methyl-functionalized amorphous SiO2 representing SiOCH (Si-CH3 density 2.8 nm⁻², OH density 1.4 nm⁻²) after the surface reaction O-H* + WF6 → O-WF5* + HF, reaction WF5* + H2 → WHF4* + HF, supercell area 1.45 nm², p_gas = 10 Pa by transition-state theory on rev-vdW-DF2//r2SCAN+rVV10 (remark: not checked against measurements; one patch of a glass that a learned potential made; the slab may have a lower form) → log10 of the net rate per site in s⁻¹ at 150 °C, ignoring competing reactions -18.8, log10 of the net rate per site in s⁻¹ at 250 °C, ignoring competing reactions -14.8, log10 of the net rate per site in s⁻¹ at 350 °C, ignoring competing reactions -12.1, log10 of the net rate per site in s⁻¹ at 450 °C, ignoring competing reactions -10.1